DFT results

[r²SCAN+rVV10] clean m-HfO2(-111), C atom (in C4H12NSi; bonded to 3 H and C; one of 2 alike) of the adsorbed product of the step SiH2(NEt2)2 → SiH2(NEt2)* + NEt2*, at a coverage of 0.76/nm² (remark: the product may have lower forms): r(C-H) = 1.09 Å, d(C–C) = 1.51 Å, perpendicular height above the outermost heavy atom of the adsorbate-free substrate = 2.1 Å